Simulation summary

O4 Ti2 V1 [#12], temperature: 300, grain: 50; Boltzmann equation in r²SCAN+U (remark: without scattering by spins); mean lattice thermal conductivity at 300 K by the Boltzmann equation in r2SCAN+U: 18.99 W/(m K); lattice thermal conductivity in its worst direction at 300 K by the Boltzmann equation in r2SCAN+U: 13.60 W/(m K); ratio of the best direction's lattice thermal conductivity to the worst's at 300 K by the Boltzmann equation in r2SCAN+U: 1.66; mean lattice thermal conductivity in r2SCAN+U at 300 K in grains of 50 nm: 10.0 W/(m K)